At the GGA-PBEsol level, Li4NbAu3O8 (C2/m) shows a mean first-shell distance ⟨R⟩ for the Au site of 2.226 Å.